Calculations on the elementary step Ir(CH2CHCH2)3* → Ir(CH2CHCH2)2* + CH2CHCH2* on Ir(111) in the presence of 1.9 preadsorbed CH2CHCH2 per nm² (surface cell area 1.61 nm²) with harmonic transition-state theory on rev-vdW-DF2 (remark: this method missed its lab check on clean surfaces' barriers; may be too fast, as any rise to the separated fragments isn't counted) yield a log10 of the forward rate coefficient in s⁻¹ at 200 °C of 6.8, a log10 of the forward rate coefficient in s⁻¹ at 300 °C of 8.0 and a log10 of the forward rate coefficient in s⁻¹ at 400 °C of 8.9. With LAK on r2SCAN geometries, we obtain for a Zn atom (bonded to 5 O; 3.63 Å from the defect) at an O vacancy with one H 2.6 Å away (charge -1; as H on metal; the missing O was bonded to 3 In and 1 Zn; the metals nearest to the vacant site are Ga at 1.7 Å, In at 1.7 Å, In at 2.5 Å, In at 2.9 Å and Zn at 3.2 Å) in amorphous mixed oxide of indium, gallium and zinc in the atomic proportions 4:1:1 (remark: such values missed their lab check; a learned potential made the glass; metals trap two of the electrons, and in HSE06 such forms are almost never as stable as charge +1; the sign means little, as η is near 1) a C_Q (e²qQ/h) of ⁶⁷Zn of -17.1 MHz. With r2SCAN ΔSCF, we obtain for a complex of copper replacing zinc and aluminum replacing zinc in zincite (ZnO) (charge 0, atom: Al with 4 O at 1.75 to 1.80 Å, part of the defect) (remark: such values missed their lab check, which had only other elements) an Al 2p binding energy minus that of aluminum substituting for zinc in charge state +1 of -0.62 eV, an initial-state component of the Al 2p XPS chemical shift, referenced to aluminum substituting for zinc in the +1 charge state of -0.61 eV and a final-state component of the Al 2p CLS (vs. Al_Zn with q = +1) of -0.01 eV. Calculations on a free-standing 2.95 nm thick (001) film of NbAs (I41md) (20 atomic layers, unlike faces with the top one Nb-terminated, with 8.3 O atoms/nm² adsorbed in an ordered layer on the top face, 300 K, current along the less conductive in-plane <100> axis, by projection on atomic spheres) with r2SCAN meta-GGA yield a relative contribution of atomic layer 6 from the top (arsenic) to the ballistic conductance of 0.5 %, a relative contribution of atomic layer 7 from the top (niobium) to the ballistic conductance of 3.6 %, a relative contribution of atomic layer 8 from the top (arsenic) to the ballistic conductance of 0.3 %, a relative contribution of atomic layer 9 from the top (niobium) to the ballistic conductance of 3.0 %, a relative contribution of atomic layer 10 from the top (arsenic) to the ballistic conductance of 0.3 % and a relative contribution of atomic layer 11 from the top (niobium) to the ballistic conductance of 3.6 %. With r2SCAN meta-GGA, we obtain for a Ga atom (with a share of the trapped electrons; neighbours O at 1.88, 1.96, 2.02 and 2.06 Å; nearest metal Ga at 2.63 Å; 1.71 Å from the defect) at an O vacancy (charge 0; the missing O was bonded to 3 Ga; nearest metals Ga at 1.5 Å, Ga at 1.7 Å, Ga at 1.9 Å, Ga at 3.6 Å and Ga at 3.6 Å) in amorphous oxide of In and Ga in the atomic ratio 1:5 (remark: not checked against measurements; a learned potential made the glass; with the core hole its sign may differ) a ΔE_B(Ga 1s, initial state) with respect to the pristine-film Ga average of 0.07 eV and a Ga 1s binding energy shift in the initial-state approximation, relative to the same atom without the defect of 0.26 eV. Calculations on a C atom (in C2H6Al; bonded to 3 H and Al, and to Cu of the surface) of the adsorbed product of the step AlMe3 → AlMe2* + Me* on adsorbate-free Cu(100) (adsorption density 0.99 nm⁻²) with RPBE ΔSCF on r2SCAN+rVV10 geometries (remark: not checked against measurements; the product may have lower forms) yield a vacuum-referenced C 1s BE shift (adsorbate-free substrate's work function added) from the vapor-phase AlMe3 value for C with bonds to 3 H and Al of -1.65 eV. Calculations on an O atom (of a hydroxyl; neighbours Zn at 1.87 Å (which has 4 O), Zn at 1.93 Å (4 O); H at 0.972 Å; 0.97 Å from the defect) at interstitial H (charge +1; as a hydroxyl; nearest metals Zn at 2.4 Å, Zn at 2.5 Å, Ga at 2.6 Å, Zn at 2.7 Å and Ga at 3.4 Å) in amorphous Ga-Zn oxide (Ga:Zn = 1:2) with r2SCAN meta-GGA (remark: not checked against measurements; a learned potential made the glass; includes a lasting rearrangement of the glass; without the cell's charged background, about 0.2 eV higher per unit of positive charge; with the core hole its sign may differ) yield a ΔE_B(O 1s, initial state) with respect to the pristine-film O average of -0.04 eV and an O 1s binding energy shift in the initial-state approximation, relative to the same atom without the defect of 0.83 eV. Calculations on the oxidation of the Si-Si bond in the silicon cluster model SiH(SiH3)2-SiH3 by H2O2 in aqueous solution (one-step oxidation at an etchant concentration of 1 mol/L, without further explicit waters) with PBE0-D3(BJ)/SMD//B3LYP-D4 (remark: this method missed its lab check; another saddle is lower in this method) yield a ΔG‡(25 °C, largest rise from reactants or any earlier minimum) of 164.8 kJ mol⁻¹ and a log10 of the per-bond transition state theory rate in s⁻¹ at 25 °C in 1 M etchant of -16.1. With r2SCAN with half a core hole, we obtain for an O atom (neighbours Ga at 1.84 Å (which has 5 O), In at 2.03 Å (5 O), In at 2.15 Å (6 O)) in amorphous mixed oxide of indium, gallium and zinc in the atomic proportions 3:2:1 (defect-free, melt-quenched sample 4, broadened by 1 eV, energy scale aligned to the experimental peak of ZnO) (remark: such values missed their lab check; a learned potential made the glass) an oxygen K-edge photoabsorption onset (defined by σ reaching 0.25 Mb) of 532.10 eV, a centre of gravity of the oxygen K-edge X-ray absorption spectrum over 528–548 eV of 538.73 eV and a photon energy hν of the single maximum in the O K-edge photoabsorption cross-section of 536.8 eV. With ωB97X-D3(BJ), we obtain for the activated complex in the gas-phase abstraction reaction of Zn(C2H5)2 with atomic oxygen that yields Zn(C2H4)(C2H5) and OH (along the triplet reaction coordinate) a breaking carbon–hydrogen bond distance of 1.36 angstrom, a MBO(C–H) for the breaking bond of 0.51, a bond-forming O···H distance of 1.16 angstrom and a BO_Mayer(O–H) of the forming bond of 0.51. Calculations on free-standing GeO2 in the rutile structure (P42/mnm, (110) slab, thickness = 6 cation layers) (2×1 cell, bare, doped with 2 N for O and 1 O vacancy per 36 Å² cell, dopants in the middle layers) with r2SCAN+rVV10 (remark: not checked against measurements) yield an E_sol (NH3 in, H2O out) of 2.672 eV per N and a magnitude of the dopant-induced change in the vacuum potential step across the slab of 0.01 eV. With transition-state theory on ωB97M-V//r2SCAN+rVV10, we obtain for the reaction S-H* + ZnEt2 → S-ZnEt* + C2H6 (first ligand exchange) on zinc-blende-structure ZnS(110) with one H2S on each top Zn, two intact for every one split into SH and H (1.22 nm² surface cell) (remark: r2SCAN+rVV10 missed its lab check on barriers; the reference surface relaxed to a lower form) a log10 of the rate constant in s⁻¹ from the adsorbed state at 100 °C of 6.6, a log10 of the rate constant in s⁻¹ from the adsorbed state at 200 °C of 7.8, a log10 of the rate constant in s⁻¹ from the adsorbed state at 300 °C of 8.5 and a log10 of the rate constant in s⁻¹ from the adsorbed state at 400 °C of 9.1. With DFT (PBEsol), we obtain for the band of the symmetric Si-N stretch of NH bonded to two Si (mixed with the antisymmetric Si-O stretch of O bonded to C and Si; the lower in wavenumber of 2 such; one mode per cell) at the reacting site after the step N-H* + Si(nPr)(OMe)3 → N-Si(nPr)(OMe)2* + MeOH on β-Si3N4(0001) surface terminated with 6.0 NH2 and 6.0 NH per nm² (cell area 1.5 nm²) (remark: not checked against measurements; the product may have lower forms; rough, from few k-points) a total in-plane IR intensity per cell (both components added) of 140 km/mol. Calculations on Ru(cyclo-CCHCHCHCHCH)* → Ru* + cyclo-CCHCHCHCHCH* on Ru(10-11) with harmonic transition-state theory on r2SCAN+rVV10//rev-vdW-DF2 (remark: the same calculation in rev-vdW-DF2 missed its lab check on barriers; an adsorbate's ring lies on the surface, and has nearly left its metal) yield a log10 of the forward rate coefficient in s⁻¹ at 200 °C of 7.7, a log10 of the forward rate coefficient in s⁻¹ at 300 °C of 8.7 and a log10 of the forward rate coefficient in s⁻¹ at 400 °C of 9.4. With HSE06 hybrid DFT, we obtain for C on O's site near the interface of amorphous HfO2 on amorphous InGaZnO4 (3.1 Å into the amorphous InGaZnO4 from interface 1) (remark: one site in one model; a metastable level; the glass itself may hold the carrier; includes a wider rearrangement of the stack; its depth differs with its charge; this method missed its lab check) a Fermi level above the amorphous InGaZnO4 VBM at which charge states +3 and +2 have equal formation energy of 2.60 eV. Calculations on P(i) migration in TiSi2 (Cmcm) (kick-out configuration with P in place of Si at the energy minimum, transport along the fastest axis [001]) with r2SCAN + harmonic transition-state theory (remark: not checked against measurements; the lowest interstitial has a host atom off its site, which may take a high barrier to reach; in the undisturbed crystal it would dissolve less, bind to vacancies more strongly and perhaps move faster; one saddle of the network is mostly a move of host atoms, with an assumed prefactor; a lower path may have been missed; most of the impurity would be trapped at vacancies, so a measured diffusivity would be lower; reaching this path from the most stable site may cost more) yield a log10 diffusivity (m²/s, T = 100 °C) of -18.9, a log10 diffusivity (m²/s, T = 400 °C) of -13.7, a log10 diffusivity (m²/s, T = 800 °C) of -11.4, a diffusion activation energy Q (from the slope of the Arrhenius plot at 400 °C) of 0.85 eV and a log10 of the diffusion pre-exponential factor D_0 (m²/s) at 400 °C of -7.4.